AlTi4N3 [P63/mmc], neutral Al vacancy, Al-rich by r²SCAN -> ΔEf 3.41 eV
tetragonal ScHf4N4 [I4/m] by r²SCAN -> G 140 GPa, elastic modulus (E) 347 GPa
titanium dioxide(B) by HSE06 -> calculated band gap 4.40 eV; vs experimental value: band gap 3.0 eV (TiO2 (B), n-type)
tetragonal Hf4TiN4 [I4/m] by r2SCAN+rVV10 -> density 12.23 g/cm³, energy relative to the most stable decomposition products 53 meV/atom, cohesive energy 7.44 eV/atom, density of states at the Fermi level 0.41 per eV per atom